First-principles data

amorphous In-Ga-Zn-O (In:Ga:Zn = 1:4:1), Ga atom (bonded to 4 O; to 5 O without the defect; 2.39 Å from the defect) at an O vacancy holding one H (charge +1; as H on metal; the missing O was bonded to 3 Ga and 1 Zn; nearest metals Ga at 1.8 Å, Ga at 2.0 Å, Ga at 2.4 Å, Zn at 2.6 Å and Ga at 3.6 Å) by HSE06 on r²SCAN geometries (remark: such values missed their lab check; a learned potential made the glass) → ⁷¹Ga quadrupole coupling constant (C_Q) 12.5 MHz
amorphous Ga-Zn oxide (Ga:Zn = 1:1), Ga atom (bonded to 4 O; 3.46 Å from the defect) at an O vacancy holding two H (charge +2; as one H on metal and a hydroxyl; the missing O was bonded to 2 Ga and 1 Zn; nearest metals Ga at 1.5 Å, Zn at 2.4 Å, Ga at 2.5 Å, Zn at 3.1 Å and Zn at 3.3 Å) by HSE06 on r²SCAN geometries (remark: such values missed their lab check; a learned potential made the glass) → ⁷¹Ga quadrupole coupling constant (C_Q) -13.7 MHz
amorphous In-Ga-Zn-O (In:Ga:Zn = 3:2:1), Ga atom (bonded to 4 O; to 5 O without the defect; 3.92 Å from the defect) at an O vacancy with one H 6.8 Å away (charge +1; as H on metal; the missing O was bonded to 2 In, 1 Ga and 1 Zn; the metals nearest to the vacant site are Zn at 1.9 Å, In at 1.9 Å, Ga at 2.3 Å, In at 2.5 Å and In at 3.4 Å) by DFT-r2SCAN (remark: such values missed their lab check; a learned potential made the glass; includes a lasting rearrangement of the glass) → ⁷¹Ga quadrupole coupling constant (C_Q) -10.4 MHz, asymmetry η_Q of the quadrupole coupling tensor 0.76
Ga2O3 (amorphous), Ga atom (bonded to 5 O; 3.57 Å from the defect) at an O vacancy (charge +2; the missing O was bonded to 3 Ga; nearest metals Ga at 1.6 Å, Ga at 2.5 Å, Ga at 2.7 Å, Ga at 3.2 Å and Ga at 3.3 Å) by LAK on r²SCAN geometries (remark: such values missed their lab check; a learned potential made the glass) → ⁷¹Ga quadrupole coupling constant (C_Q) 24.6 MHz
amorphous oxide of Ga and Zn in the atomic ratio 5:1, Ga atom (bonded to 4 O; 3.44 Å from the defect) at interstitial H (charge -1; as a hydroxyl; nearest metals Ga at 2.4 Å, Ga at 2.6 Å, Zn at 2.7 Å, Ga at 3.0 Å and Ga at 3.2 Å) by HSE06 on r²SCAN geometries (remark: such values missed their lab check; a learned potential made the glass; metals trap two of the electrons; includes a lasting rearrangement of the glass) → ⁷¹Ga quadrupole coupling constant (C_Q) -18.9 MHz
amorphous In-Ga oxide (In:Ga = 1:1), Ga atom (bonded to 5 O; 3.78 Å from the defect) at interstitial H (charge -1; as a hydroxyl; nearest metals Ga at 2.4 Å, In at 2.7 Å, In at 2.8 Å, Ga at 3.0 Å and Ga at 3.1 Å) by HSE06 on r²SCAN geometries (remark: such values missed their lab check; a learned potential made the glass; it may ionize in a larger cell; metals trap two of the electrons, and in HSE06 such forms are almost never as stable as charge +1) → ⁷¹Ga quadrupole coupling constant (C_Q) -12.0 MHz
amorphous In-Ga oxide (In:Ga = 1:2), Ga atom (bonded to 5 O; 3.50 Å from the defect) at an O vacancy holding one H (charge +1; as H on metal; the missing O was bonded to 2 In and 2 Ga; nearest metals Ga at 1.9 Å, In at 2.1 Å, In at 2.3 Å, Ga at 2.5 Å and Ga at 3.7 Å) by HSE06 on r²SCAN geometries (remark: such values missed their lab check; a learned potential made the glass; the structure isn't a minimum in HSE06) → ⁷¹Ga quadrupole coupling constant (C_Q) -16.6 MHz
amorphous oxide of Ga and Zn in the atomic ratio 1:5, Ga atom (bonded to 4 O; 2.80 Å from the defect) at an O vacancy holding two H (charge 0; as two H on metals; the missing O was bonded to 1 Ga and 3 Zn; nearest metals Ga at 1.6 Å, Zn at 2.1 Å, Zn at 2.2 Å, Zn at 3.0 Å and Zn at 3.5 Å) by LAK on r²SCAN geometries (remark: such values missed their lab check; a learned potential made the glass; includes a lasting rearrangement of the glass) → ⁷¹Ga quadrupole coupling constant (C_Q) -18.1 MHz
amorphous Ga-Zn oxide (Ga:Zn = 1:2), Ga atom (bonded to 5 O; 3.85 Å from the defect) at an O vacancy (charge 0; the missing O was bonded to 2 Ga and 1 Zn; nearest metals Zn at 1.5 Å, Ga at 1.9 Å, Ga at 2.4 Å, Zn at 3.2 Å and Zn at 3.4 Å) by DFT-r2SCAN (remark: such values missed their lab check; a learned potential made the glass) → ⁷¹Ga quadrupole coupling constant (C_Q) -15.4 MHz, asymmetry η_Q of the quadrupole coupling tensor 0.87